DFT results

PBEsol run on Fe₅Co₃B₈ (space group Pm), V_B[0] center (site 6 of 8), 32-atom supercell, referenced to the pure elements finished: ΔEf = 1.51 eV
r2SCAN run on VMo₄Si₃, (101) surface slab, thickness t ≈ 11 Å (ordered-cell indices), Nb substitution at the outermost Mo sites finished: electronic density of states near the Fermi level (within about 0.2 eV) = 0.751 states/eV per atom
PBEsol run on Ti4SiC2S (space group P-6m2), B substituting for C, 1 in 8 finished: substitutional energy = 0.95 eV
LDA run on HfPtAl (space group P-62m), (10-10) surface, 18.4 Å film finished: electronic density of states near the Fermi level (within about 0.2 eV) = 0.502 states/eV per atom
HSE06 run on (101̄0)-oriented LiRhS₂ surface (space group P3̄m1), 9.3 Å slab finished: calculated direct gap Eg,dir = 0.701 eV
LDA run on Zr2Nb2C3 (space group R-3m), (11-20) surface, 8.0 Å film (remark: doubtful: it includes the strain energy of another functional's geometry) finished: surface energy = 3.17 J m-2
MS-B86bl run on Y3NiGa3Si2 (space group P-62m), (10-10) surface, 17.6 Å film finished: work function = 2.86 eV
HSE06 run on Ba₂AgSbO₆ (space group I4/m), V_Sb[0] center, 50-atom supercell, referenced to the pure elements finished: ΔEf = 11.14 eV
PBEsol run on (001)-oriented NiBi₂O₆ surface (space group P4₂/mnm), 19.5 Å slab finished: mean NN distance = 1.972 Å, z_max − z_min of the slab's atomic positions = 17.79 Å, closest atom–atom distance = 1.815 Å
optB86b-vdW run on Ru2In3Pb (space group Fmmm) finished: electronic density of states near the Fermi level (within about 0.4 eV) = 0.595 states/eV per atom
SevenNet-l3i5 (machine-learned potential) run on CsKZnSn (space group Ama2), V_Sn[0] center, 32-atom supercell, referenced to the pure elements finished: ΔEf = 1.06 eV
SevenNet-l3i5 (machine-learned potential) run on SrN (space group C2/m), P_N center (6-fold site), 1-in-16 replacement finished: substitutional energy = -0.35 eV
r²SCAN+rVV10 run on Y₂NiGe (space group P2₁/m) finished: heat of formation = -0.75 eV per atom
LDA run on Ba₃In₂As₂P₂ (space group Cm) (remark: doubtful: it includes the strain energy of another functional's geometry) finished: heat of formation = -0.86 eV per atom
PBEsol run on Nb6C5N (space group P-31m) finished: heat of formation = -0.69 eV per atom
r²SCAN+rVV10 run on In₆Al₂P₇Sb (space group R3m), Ru_In center (site 2 of 6), 1-in-18 replacement (remark: doubtful: it includes the strain energy of another functional's geometry) finished: substitutional energy = 1.72 eV
PBEsol+DMFT run on Sr₄FeSbO₈ (space group Cmmm), As_O center (next to 1 Fe), 1-in-16 replacement (remark: not the ground state) finished: maximum long-time d-shell magnetic moment in the paramagnetic phase = 4.700 μB, maximum equal-time d-shell moment = 4.729 μB
PBEsol run on YTl₂BiS₄ (space group P2/m), Zr_Bi center, 1-in-4 replacement finished: substitutional energy = -2.72 eV
r²SCAN+rVV10 run on BiSb5SeTe8 (space group Cm), sheet, 1 layer (remark: doubtful) finished: ionization potential = 5.09 eV
HSE06 run on YRh₂Zn₃ (space group P6/mmm), V_Zn[0] center, 36-atom supercell, referenced to the pure elements (remark: doubtful: it includes the strain energy of another functional's geometry) finished: ΔEf = 1.91 eV
N12-SX run on (100)-oriented BaMgAsF surface (space group P4/nmm), 6.5 Å slab finished: calculated direct gap Eg,dir = 1.694 eV
r2SCAN run on (100)-oriented Al₅P₄Sb surface (space group I4̄), 13.3 Å slab finished: E_vac − E_CBM = 4.30 eV
PBEsol run on Ni₉HfTi₈ (space group P31m) finished: electronic density of states near the Fermi level (within about 0.4 eV) = 1.190 states/eV per atom, ΔH_mix relative to NiTi (P31m) and NiHf (P31m) = 12.68 meV per atom
r²SCAN+SOC run on TiAuAl (space group P-6m2), (11-20) surface, 8.7 Å film finished: work function = 4.61 eV